Simulation summary

Compound, Space group, Functional, Result, expt.
anatase TiO2, -, Boltzmann equation in r2SCAN, relative coherence contribution to the lattice thermal conductivity at room temperature (r2SCAN) 6.38 %; ratio of maximum to minimum directional lattice thermal conductivity at room temperature from the Boltzmann transport equation with the r2SCAN functional 2.06; smallest eigenvalue of the κ_L tensor at room temperature (r2SCAN-BTE) 5.79 W m⁻¹ K⁻¹; r2SCAN average phonon linewidth-to-frequency ratio at room temperature 3.9 %; direction-averaged lattice contribution to the thermal conductivity at room temperature from Boltzmann transport theory at the r2SCAN level 9.88 W m⁻¹ K⁻¹, "TiO2 (anatase, I41/amd): thermal conductivity = 5.7 W/(m K) (300 nm polycrystalline sputtered film, through-thickness, electrical conductivity below 3 S/m, pulsed light heating thermoreflectance)"
Sr6SnO8, Fm-3m, Boltzmann equation in r2SCAN, relative coherence contribution to the lattice thermal conductivity at room temperature (r2SCAN) 6.29 %; ratio of maximum to minimum directional lattice thermal conductivity at room temperature from the Boltzmann transport equation with the r2SCAN functional 1.00; smallest eigenvalue of the κ_L tensor at room temperature (r2SCAN-BTE) 5.39 W m⁻¹ K⁻¹; r2SCAN average phonon linewidth-to-frequency ratio at room temperature 2.6 %; direction-averaged lattice contribution to the thermal conductivity at room temperature from Boltzmann transport theory at the r2SCAN level 5.39 W m⁻¹ K⁻¹, -
AgIn3As2Se2, P-4m2, Boltzmann equation in r2SCAN, relative coherence contribution to the lattice thermal conductivity at room temperature (r2SCAN) 3.95 %; r2SCAN average phonon linewidth-to-frequency ratio at room temperature 3.2 %, -
La2HfO5, Pnma, Boltzmann equation in r2SCAN, relative coherence contribution to the lattice thermal conductivity at room temperature (r2SCAN) 7.80 %; ratio of maximum to minimum directional lattice thermal conductivity at room temperature from the Boltzmann transport equation with the r2SCAN functional 2.32; smallest eigenvalue of the κ_L tensor at room temperature (r2SCAN-BTE) 3.74 W m⁻¹ K⁻¹; r2SCAN average phonon linewidth-to-frequency ratio at room temperature 2.4 %; direction-averaged lattice contribution to the thermal conductivity at room temperature from Boltzmann transport theory at the r2SCAN level 5.40 W m⁻¹ K⁻¹, -
Ba4OF6, P42/nmc, Boltzmann equation in r2SCAN, relative coherence contribution to the lattice thermal conductivity at room temperature (r2SCAN) 7.50 %; ratio of maximum to minimum directional lattice thermal conductivity at room temperature from the Boltzmann transport equation with the r2SCAN functional 1.16; smallest eigenvalue of the κ_L tensor at room temperature (r2SCAN-BTE) 3.71 W m⁻¹ K⁻¹; r2SCAN average phonon linewidth-to-frequency ratio at room temperature 3.2 %; direction-averaged lattice contribution to the thermal conductivity at room temperature from Boltzmann transport theory at the r2SCAN level 4.11 W m⁻¹ K⁻¹, -
LiBaP, P63/mmc, Boltzmann equation in r2SCAN, relative coherence contribution to the lattice thermal conductivity at room temperature (r2SCAN) 2.30 %; ratio of maximum to minimum directional lattice thermal conductivity at room temperature from the Boltzmann transport equation with the r2SCAN functional 1.10; smallest eigenvalue of the κ_L tensor at room temperature (r2SCAN-BTE) 2.86 W m⁻¹ K⁻¹; r2SCAN average phonon linewidth-to-frequency ratio at room temperature 2.5 %; direction-averaged lattice contribution to the thermal conductivity at room temperature from Boltzmann transport theory at the r2SCAN level 3.05 W m⁻¹ K⁻¹, -
Ca2BiScO6, P21/c, Boltzmann equation in r2SCAN, relative coherence contribution to the lattice thermal conductivity at room temperature (r2SCAN) 12.5 %; ratio of maximum to minimum directional lattice thermal conductivity at room temperature from the Boltzmann transport equation with the r2SCAN functional 1.18; smallest eigenvalue of the κ_L tensor at room temperature (r2SCAN-BTE) 3.89 W m⁻¹ K⁻¹; r2SCAN average phonon linewidth-to-frequency ratio at room temperature 2.6 %; direction-averaged lattice contribution to the thermal conductivity at room temperature from Boltzmann transport theory at the r2SCAN level 4.13 W m⁻¹ K⁻¹, -
Cu2HgSiSe3S, Cm, Boltzmann equation in r2SCAN, relative coherence contribution to the lattice thermal conductivity at room temperature (r2SCAN) 8.10 %; ratio of maximum to minimum directional lattice thermal conductivity at room temperature from the Boltzmann transport equation with the r2SCAN functional 1.35; smallest eigenvalue of the κ_L tensor at room temperature (r2SCAN-BTE) 1.01 W m⁻¹ K⁻¹; r2SCAN average phonon linewidth-to-frequency ratio at room temperature 4.2 %; direction-averaged lattice contribution to the thermal conductivity at room temperature from Boltzmann transport theory at the r2SCAN level 1.24 W m⁻¹ K⁻¹, -
Mg2ZnSeS2, Cmc21, Boltzmann equation in r2SCAN, relative coherence contribution to the lattice thermal conductivity at room temperature (r2SCAN) 1.31 %; ratio of maximum to minimum directional lattice thermal conductivity at room temperature from the Boltzmann transport equation with the r2SCAN functional 1.24; smallest eigenvalue of the κ_L tensor at room temperature (r2SCAN-BTE) 10.46 W m⁻¹ K⁻¹; r2SCAN average phonon linewidth-to-frequency ratio at room temperature 1.0 %; direction-averaged lattice contribution to the thermal conductivity at room temperature from Boltzmann transport theory at the r2SCAN level 11.45 W m⁻¹ K⁻¹, -